DFT results

MnFeCo$_{6}$ (space group P4/mmm, No. 123) by MACE-MPA-0 (machine-learned potential) → shear modulus (Hill average) 63.86 GPa, Young's modulus (Hill average) 166.9 GPa, elastic constant C11 183.5 GPa, elastic constant C12 124.5 GPa, elastic constant C13 127.0 GPa, elastic constant C33 174.4 GPa
HfGeSi$_{2}$O$_{8}$ (space group Immm, No. 71) by MACE-MPA-0 (machine-learned potential) → shear modulus (Hill average) 140.3 GPa, Young's modulus (Hill average) 351.5 GPa, Poisson's ratio (Hill average) 0.253, longitudinal speed of sound in a polycrystal 8.197 km/s, transverse speed of sound in a polycrystal 4.715 km/s, elastic Debye temperature 734.9 K
CaMgTa$_{2}$N$_{4}$ (space group I-4m2, No. 119) by PET-OMat-S (machine-learned potential) → shear modulus (Hill average) 138.2 GPa, Young's modulus (Hill average) 341.9 GPa, elastic constant C11 474.1 GPa, elastic constant C12 108.2 GPa, elastic constant C13 91.75 GPa, elastic constant C33 420.9 GPa
Al4PAs3 (space group Pmm2) by MACE-MPA-0 (machine-learned potential) → shear modulus (Hill average) 37.54 GPa, Young's modulus (Hill average) 98.54 GPa, Poisson's ratio (Hill average) 0.313, Vickers hardness (empirical estimate) 5.668 GPa, longitudinal speed of sound in a polycrystal 6.429 km/s, transverse speed of sound in a polycrystal 3.357 km/s